Computed values

| formula | symmetry | system | method | remark | result |
|---|---|---|---|---|---|
| Al6AsSb5 | Cm, No. 8 | P_Sb (site 4 of 5), 1 in 30 | HSE | doubtful: it includes the strain energy of another functional's geometry | substitution energy E_sub -0.62 eV |
| AgSnBi | R-3m | (11-20) surface, 6.7 Å film | HSE | doubtful | average DOS within approximately ±0.2 eV of the Fermi level 0.228 states/eV per atom |
| (110)-oriented Sc5ZrAu4 surface | P4/mmm, No. 123 | 9.4 Å film | HISS | doubtful: it includes the strain energy of another functional's geometry | surface formation energy 1.24 J/m^2 |
| InSnI3 | Cmcm, No. 63 | - | HSE | - | lattice parameter a 4.604 Å; unit cell dimension b 15.21 Å; unit-cell parameter c 11.77 Å |
| Fr4TlF5 | I4, No. 79 | - | DD-PBE0 | - | theoretical largest energy gap near the Fermi level 7.452 eV; theoretical energy gap between occupied and unoccupied states 7.452 eV |
| Hf5ZrN6 | P-6, No. 174 | - | GGA-PBEsol | - | theoretical band-gap energy 0.00 eV |
| (010)-oriented PbSnSTe surface | Cm, No. 8 | 8.6 Å film | r²SCAN+rVV10 | - | theoretical band-gap energy 1.00 eV |
| BaCo2S3 | Cmcm, No. 63 | I_S (4-fold site), 1 in 12 | HSE | doubtful: the cells may be in different spin or electronic states, so their differences needn't come from the stated change | average DOS within approximately ±0.4 eV of the Fermi level 0.026 states/eV per atom; spin polarization around the Fermi energy 19.47 %; net spin magnetic moment per cell 17 Bohr magnetons; highest spin moment of any atom 2.354 Bohr magnetons |
| Cu5Al11 | P4mm, No. 99 | - | HSE | - | formation energy from the elements -0.06 eV per atom |
| La2PdCu | Amm2 | (010) surface, 7.9 Å film | r²SCAN | - | surface formation energy 0.98 J/m^2 |
| Co4Pd3Ni3 | P3m1, No. 156 | - | r²SCAN | - | average DOS within approximately ±0.4 eV of the Fermi level 0.989 states/eV per atom; spin polarization around the Fermi energy -70.08 %; highest spin moment of any atom 2.135 Bohr magnetons |
| Zr2TiAu | P4/mmm, No. 123 | - | PET-OMAD-S (machine-learned potential) | without LO-TO splitting | maximum zone-center phonon frequency (no LO-TO splitting) 239 1/cm |
| hexagonal delafossite ScCuO2 | - | Sr_Sc, 1 in 8 | SevenNet-l3i5 (machine-learned potential) | - | substitution energy E_sub 3.04 eV |
| (100)-oriented CsCdAs surface | P4/nmm, No. 129 | 11.5 Å film | HISS | - | theoretical band-gap energy 0.98 eV |
| Ti2Mo2S5Se3 | P3m1, No. 156 | neutral V_Se (site 1 of 3), 36-atom cell | optPBE-vdW | - | average DOS within approximately ±0.4 eV of the Fermi level 0.366 states/eV per atom |
| Sc4PdGa3 | P4/mmm | (110) surface, 7.0 Å film | r²SCAN | - | surface formation energy 1.32 J/m^2 |
| HfNi6Si6 | P6/mmm, No. 191 | - | r²SCAN | - | average DOS within approximately ±0.4 eV of the Fermi level 0.507 states/eV per atom |
| (100)-oriented TiNbMoCo surface | Imm2, No. 44 | 9.6 Å film | r²SCAN | doubtful: it includes the strain energy of another functional's geometry | surface formation energy 2.63 J/m^2 |
| Ni5Pd3Cu4Sn4 | Pmmm, No. 47 | - | MS1 | doubtful: it includes the strain energy of another functional's geometry | E_mix (ref. Pd2CuSn and Ni2CuSn, both Pmmm) 21.99 meV atom⁻¹ |
| YAg9Bi2 | P-1, No. 2 | neutral V_Bi, 36-atom cell, from the pure elements | MACE-MPA-0 (machine-learned potential) | - | energy of formation 0.97 eV |
| Sr2Rh4AgSn3 | P-4m2, No. 115 | neutral Sn_Rh (site 1 of 3), 30-atom cell, from the pure elements | PET-OMat-S (machine-learned potential) | - | energy of formation 1.44 eV |
| BaSr2Ag3O6 | C2/m, No. 12 | - | r²SCAN | - | volume 15.5 Å³/atom |
| IrRh2Co4 | C2/m | Ni substituting for Rh, 1 in 10 | MACE-MPA-0 (machine-learned potential) | - | substitution energy E_sub -0.06 eV |
| MgH2OCl2 | Pnma | (100) surface, 13.2 Å film | BLYP | - | VBM depth below vacuum 6.76 eV |
| BaSrGa4O8 | Imm2, No. 44 | neutral V_Ga, 28-atom cell, from the pure elements | r²SCAN | - | energy of formation 9.86 eV |
| RbMnCl3 | Pm-3m | neutral Mn vacancy, 40-atom cell | GGA-PBEsol | - | average nearest-neighbor outward relaxation at the defect site 0.211 Å; maximum host-atom displacement Δr_max 0.211 Å |
| Mo2Se3Te | C2/m | sheet, 2 layers | HSE06+D3 | - | conduction band minimum below the vacuum level 3.49 eV |
| Fe3Ni4 | Immm, No. 71 | - | DFT-LDA | - | average DOS within approximately ±0.2 eV of the Fermi level 0.865 states/eV per atom; spin polarization around the Fermi energy -60.65 %; highest spin moment of any atom 2.562 Bohr magnetons |
| PdAu2In | I-4m2 | - | GGA-PBEsol | - | average DOS within approximately ±0.4 eV of the Fermi level 0.353 states/eV per atom |
| (11-20)-oriented HfCuZn surface | P-6m2, No. 187 | 10.7 Å film | r²SCAN | - | average DOS within approximately ±0.2 eV of the Fermi level 0.748 states/eV per atom |
| CoPt2Cu | - | (110) surface slab, about 8 Å thick, with Rh for the outermost Co | r²SCAN | - | work function 5.17 eV |
| MgZn2S2Te | Imm2 | (100) surface, 10.0 Å film | PBEsol+U | - | theoretical band-gap energy 1.70 eV |